1. a-InGaZnO₄ model prepared by cooling at 3 K/ps, O atom (bonded to 2 In, 1 Ga and 1 Zn; 3.35 Å from the defect) at an O vacancy (charge 0; the missing O was bonded to 1 In, 1 Ga and 1 Zn; nearest metals Ga at 1.5 Å, Zn at 1.8 Å, In at 1.8 Å, In at 3.4 Å and Zn at 3.4 Å): r2SCAN (remark: such values missed their lab check; a learned potential made the glass) ¹⁷O quadrupole coupling C_Q (eQV_zz/h) 3.07 MHz, quadrupolar asymmetry parameter η_Q 0.60